Task: estimate the PET-OMat-S (machine-learned potential) result for CoFe [Pm-3m, #221].
Answer: formation enthalpy -0.06 eV/atom

Q: What does r²SCAN give for orthorhombic LuFeO3?
A: The formation enthalpy is -2.73 eV/atom.

Q: What does vdW-DF give for MoMnIrSi [F-43m, #216] (remark: doubtful: it includes the strain energy of another functional's geometry)?
A: The formation enthalpy is -0.30 eV/atom.

Task: estimate the MS-PBEl result for Mg3Y3PtPd2 [P-62m] (remark: doubtful: it includes the strain energy of another functional's geometry).
Answer: formation enthalpy -0.80 eV/atom

Task: estimate the r²SCAN+SOC result for LaScP [I4/mmm, #139] (remark: doubtful: it includes the strain energy of another functional's geometry).
Answer: formation enthalpy -1.19 eV/atom

Task: estimate the SevenNet-l3i5 (machine-learned potential) result for Sc6O3N2 [C2/m, #12].
Answer: formation enthalpy -2.39 eV/atom

Q: What does BEEF-vdW give for Pd4CuSn [C2/m, #12] (remark: doubtful: it includes the strain energy of another functional's geometry)?
A: The formation enthalpy is -0.31 eV/atom.

Task: estimate the DFT-LDA result for Cs3Au2Br [P4/mmm, #123] (remark: doubtful: it includes the strain energy of another functional's geometry).
Answer: formation enthalpy -0.76 eV/atom

Q: What does DFT-LDA give for Ru2RhCoAl4 [R3m] (remark: doubtful: it includes the strain energy of another functional's geometry)?
A: The formation enthalpy is -0.79 eV/atom.

Q: What does GGA-PBEsol give for PdNi2Sn4 [R-3m, #166]?
A: The formation enthalpy is -0.35 eV/atom.

Q: What does WC give for B6Sb [R-3m, #166] (remark: doubtful: it includes the strain energy of another functional's geometry)?
A: The formation enthalpy is 0.02 eV/atom.

Q: What does DFT-LDA give for Sr2AgAl [P21/m, #11] (remark: doubtful: it includes the strain energy of another functional's geometry)?
A: The formation enthalpy is -0.20 eV/atom.

Q: What does DFT-LDA give for SrTaNO2 [I4cm] (remark: doubtful: it includes the strain energy of another functional's geometry)?
A: The formation enthalpy is -2.74 eV/atom.

Q: What does MACE-MPA-0 (machine-learned potential) give for PtZn3 [Pmmn, #59]?
A: The formation enthalpy is -0.40 eV/atom.

Task: estimate the SCAN result for Nb2RhAl3 [P63/mmc, #194] (remark: doubtful: it includes the strain energy of another functional's geometry).
Answer: formation enthalpy -0.74 eV/atom

Task: estimate the DFT-LDA result for TaMo2S3Se3 [Cm, #8] (remark: doubtful: it includes the strain energy of another functional's geometry).
Answer: formation enthalpy -0.94 eV/atom